Calculated properties

Compound; Case; Theory; Remark; ν̃_harm [1/cm]
α-cristobalite SiO2(101) with 4.9 single silanols per nm²; loss peak (mostly the O-H stretch of OH bonded to Ge) in the infrared difference spectrum (after less before, reacting groups only, field normal to the surface, 20 cm-1 line width) of the step Ge-O-H* + Hf(NMe2)4 → Ge-O-Hf(NMe2)3* + HNMe2 (earlier: GeCl4 binds at O-H and loses Cl as HCl, then H2O replaces the grafted group's Cl with OH, releasing HCl (three times)), 1.6 nm² cell; r2SCAN+rVV10; "such values missed their lab check in r2SCAN+rVV10; the product may have lower forms"; 3801